First-principles data

Task: estimate the r2SCAN+U result for the (110) surface of SrCo(AsO4)(OH) [P212121] (ending in O over O, Sr and AsO2).
Answer: mean in-plane tensile surface stress 0.5 N/m

Q: What does r2SCAN+rVV10 give for a CuZn(OH)3Cl(1 0 -1) slab [P21/m] (top layer Zn, then Cl, from the bulk band edges)?
A: The ionization potential is 6.23 eV.

Q: What does HSE give for a La(H2PO2)3(1 0 1) slab [P-1] (top layer H (out of H2O), then PO, H, H, H, HO (out of H2O) and PO, from the bulk band edges)?
A: The CBM depth below vacuum is 0.32 eV.

Task: estimate the r2SCAN+rVV10 with HSE06 band edges result for antisite P on the In sublattice in CuPt-ordered In2AsP (at (0, 0, 0) on Wyckoff site 3a, growth optimized to form this defect).
Answer: defect formation energy at mid-gap 1.34 eV

Q: What does HSE give for the random-alloy phase of V2O4.625Te0.375 [Pmmn] (remark: The cell didn't keep the structure that is given, since its atoms moved up to 1.3 Å from their sites, so its values are those of a distorted form)?
A: The theoretical E_gap is 1.49 eV.

Task: estimate the r²SCAN result for a Zr2CN(1 0 0) slab [P4/mmm] (top layer half a plane of ZrC, then ZrN).
Answer: Zr surface-atom displacement along the outward normal, referenced to the slab center -0.27 Å and C surface-atom displacement along the outward normal, referenced to the slab center -0.13 Å

Task: estimate the r2SCAN with HSE06 band edges result for an Al-for-Be substitution in wurtzite BeTe (remark: further charges may be stable).
Answer: trap level Et − Ev (−1/+1) 2.36 eV and trap depth Ec − Et (−1/+1) 0.56 eV

Task: estimate the r²SCAN result for a B1 CaS(1 0 0) slab (top layer CaS, then CaS, from the bulk band edges).
Answer: CBM depth below vacuum 2.25 eV

Q: What does r²SCAN give for an Al4TiO8(0 0 1) slab [C2/m] (top layer O, then Al)?
A: The occupied surface-state energy relative to the VBM is 1.82 eV and the mean in-plane tensile surface stress is 1.7 N/m.

Task: estimate the r2SCAN+rVV10 result for a PdSe2O5(1 1 0) slab [C2/c] (top layer SeO, then 2 O).
Answer: Se surface-atom displacement along the outward normal, referenced to the slab center -0.04 Å and O surface-atom displacement along the outward normal, referenced to the slab center 0.07 Å

Task: estimate the r²SCAN result for an aeschynite-type CaTa2O6(1 0 0) slab (top layer 2 O, then Ca).
Answer: O surface-atom displacement along the outward normal, referenced to the slab center 0.04 Å

Q: What does r2SCAN with HSE06 band edges give for an O-for-As substitution in Mg2Si2AsP3 [C2]?
A: The trap level Et − Ev (0/+1) is 0.98 eV, the trap depth Ec − Et (0/+1) is 0.95 eV, the trap level Et − Ev (−1/0) is 1.44 eV and the trap depth Ec − Et (−1/0) is 0.49 eV.

Q: What does DD-RSH-CAM give for H in an interstitial position in rhombohedral Ca3SiO5 [R3m] (remark: The perfect crystal gains by a distortion that a defect or a carrier set off in another calculation, so it is probably unstable at 0 K, and these numbers are for the undistorted form)?
A: The trap level Et − Ev (−1/+1) is 4.60 eV and the trap depth Ec − Et (−1/+1) is 2.06 eV.

Task: estimate the r²SCAN result for the (100) surface of BaNb2O6 [Pmma] (ending in half a plane of BaO over O, from the bulk band edges).
Answer: CBM depth below vacuum 3.37 eV

Q: What does r²SCAN give for an ilmenite-type MgSnO3(0001) slab [R-3] (top layer Mg, then 3 O, from the bulk band edges)?
A: The CBM depth below vacuum is 2.69 eV.

Q: What does r2SCAN+rVV10 with HSE06 band edges give for interstitial Sb in CuSbS3 [R-3] (remark: further charges may be stable)?
A: The trap level Et − Ev (+2/+3) is 0.44 eV, the trap depth Ec − Et (+2/+3) is 0.43 eV, the trap level Et − Ev (+1/+2) is 0.59 eV, the trap depth Ec − Et (+1/+2) is 0.28 eV, the trap level Et − Ev (0/+1) is 0.86 eV and the trap depth Ec − Et (0/+1) is 0.01 eV.